Calculated properties

PBE predicts that the (11-20) face of rhombohedral TiWC2 (R-3m) (9.1 Å thick layer) has a density of electronic states g(E) within roughly 0.2 eV on either side of the Fermi level of 0.369 states/eV per atom.

PBEsol predicts that the (110) face of tetragonal RuIr (P4/mmm) (9.5 Å thick layer) has a mean nearest-neighbour (NN) spacing of 2.618 Å, a film thickness (nucleus to nucleus) of 7.451 Å and a shortest nearest-neighbor distance of 2.596 Å.